Computed values

| Formula | Space group | System | Method | Remark | Result |
|---|---|---|---|---|---|
| hexagonal AuCoO₂ | P6₃/mmc | Co_Au× center, calculated in a cell of 32 atoms | r²SCAN | doubtful: the run may have ended in a false, metastable or unconverged electronic or spin state | mean radial shift ⟨Δr⟩ of the defect's first neighbours (negative if inward) -0.121 Å; displacement d_max of the most displaced host atom 0.121 Å |
| monoclinic CdSnAsSb | Cc | (010) face, 17.9 Å thick | HSE | - | ionization potential (IP) 5.05 eV |
| rhombohedral AgCu | R3̄m | (112̄0) face, 6.9 Å thick | r²SCAN | - | average nearest-neighbor distance ⟨dNN⟩ 2.590 Å; slab thickness d between the centres of the outermost atoms 5.636 Å; shortest interatomic distance 2.461 Å |
| tetragonal MoNiCu₂ | P4mm | Pt_Ni center, 1 in every 8 substituted | GGA-PBEsol | - | energy of substitution -0.42 eV |
| triclinic K₄In₄As₃P | P1 | - | GGA-PBEsol | doubtful: it relaxed to a cell whose proportions differ from the given one's by over 8% | average volume per atom 29.9 A^3/atom |
| orthorhombic Li₂SrAsH | Cmcm | - | LDA (VWN) | - | computed E_gap 1.06 eV |
| rhombohedral Sc₂Pd₄ZnIn | R3̄m | Sn_In center, 1 in every 4 substituted | GGA-PBEsol | - | average DOS within approximately ±0.4 eV of the Fermi level 0.516 states/eV per atom |
| fergusonite YNbO4 | - | Y-site Mn, substitution level 1/4 | GGA-PBEsol | - | energy of substitution 7.11 eV |